transition state of the gas-phase oxidative addition Rh(Me-amd)(CO)2 + HF → RhH(Me-amd)F(CO)2, singlet path; Me-amd: N,N'-dimethylacetamidinate; ωB97X-D3(BJ); F-H distance (breaking bond) 1.51 Å; F-H Mayer bond order (breaking bond) 0.22; Rh-F distance (forming bond) 2.20 Å; Rh-F Mayer bond order (forming bond) 0.43; Rh-H distance (forming bond) 1.54 Å; Rh-H Mayer bond order (forming bond) 0.69
the gas-phase oxidative addition Ru(chd)(CO)2 + HF → RuH(chd)F(CO)2, chd: 1,3-cyclohexadiene; ωB97X-D3(BJ); F-H distance (broken bond, in the product) 2.92 Å; F-H Mayer bond order (broken bond, in the product) 0.00; Ru-F distance (new bond in the product) 1.96 Å; Ru-F Mayer bond order (new bond in the product) 0.59; Ru-H distance (new bond in the product) 1.54 Å; Ru-H Mayer bond order (new bond in the product) 0.93